## interstitial H in amorphous InGaZnO4 (cooling rate of 3 × 10¹² K/s), 168-atom sample no. 8, Fermi level at the conduction band minimum, against ½H2
HSE06 results
remark: a learned potential made the glass; not checked against measurements; includes a lasting rearrangement of the glass
defect formation energy at the lowest-energy site (q = -1, OH beside two trapped electrons): 0.56 eV

## an isolated pair of neutral Si and Hg atoms, lowest electronic state found, head-on collision, by centre-of-mass energy
scalar-relativistic Hartree-Fock results
remark: not checked against measurements
distance of closest approach at 1000 eV: 0.583 angstrom
distance of closest approach at 3000 eV: 0.4069 angstrom

## a 4-atom In cluster on a free monolayer of MoS2, with one top S in 16 missing, unreacted with the surface
rev-vdW-DF2 results
remark: the same calculation in r2SCAN+rVV10 missed its lab check; the flat form isn't level
energy of the heaped or upright form less the flat-lying form: 0.41 eV

## amorphous Ga-Zn-O with Ga:Zn = 1:5, O atom (bonded to 4 Zn; 2.47 Å from the defect) at interstitial H (charge +1; as a hydroxyl; nearest metals Zn at 2.3 Å, Zn at 2.4 Å, Zn at 2.5 Å, Zn at 2.7 Å and Zn at 2.7 Å)
r2SCAN results
remark: such values missed their lab check; a learned potential made the glass; includes a lasting rearrangement of the glass
¹⁷O quadrupole coupling constant (C_Q): -2.04 MHz
EFG asymmetry parameter η: 0.86